Calculated properties

At the PBEsol on rescaled r2SCAN geometries level, S_i in TaN (P-62m) (S pushes one N aside and takes its lattice position, H2S/H2 atmosphere at 1 bar of each gas, barring compound formation) (remark: not checked against measurements; the small cell strains the interstitial, raising its energy) shows a log10 of the solubility in S atoms per host atom (100 °C) of -63.2, a log10 of the solubility in S atoms per host atom (400 °C) of -36.2 and a log10 of the solubility in S atoms per host atom (800 °C) of -23.6.

According to r2SCAN+rVV10 on rescaled r2SCAN geometries, interstitial S in Ta2N (P-31m) (S takes a site of N and pushes that atom out, under 1 bar each of H2S and H2, if no compound forms) (remark: not checked against measurements; the lowest interstitial has a host atom off its site, which may take a high barrier to reach; in the undisturbed crystal it would dissolve less, bind to vacancies more strongly and perhaps move faster) has a log10 of the solubility in S atoms per host atom (100 °C) of -40.7, a log10 of the solubility in S atoms per host atom (400 °C) of -24.0 and a log10 of the solubility in S atoms per host atom (800 °C) of -16.1.

At the RPBE level, one sulfur atom captured by a single vacancy in Co (Fm-3m) (ferromagnetic phase exposed to S2 at 1 bar, equilibrated vacancy population, in the absence of compound formation) (remark: not checked against measurements; it has a very soft mode at the vacancy, so its vibrations are rough) shows a log10 of the solubility in S atoms per host atom (100 °C) of -9.1, a log10 of the solubility in S atoms per host atom (400 °C) of -6.2 and a log10 of the solubility in S atoms per host atom (800 °C) of -4.8.

According to r2SCAN+rVV10 on rescaled r2SCAN geometries, S_i in Ni2Al3 (P-3m1) (kick-out configuration with S on the Ni site, in equilibrium with 1 bar S2, provided no compound precipitates) (remark: not checked against measurements; the lowest interstitial has a host atom off its site, which may take a high barrier to reach; in the undisturbed crystal it would dissolve less, bind to vacancies more strongly and perhaps move faster) has a log10 of the solubility in S atoms per host atom (100 °C) of -11.9, a log10 of the solubility in S atoms per host atom (400 °C) of -8.6 and a log10 of the solubility in S atoms per host atom (800 °C) of -7.0.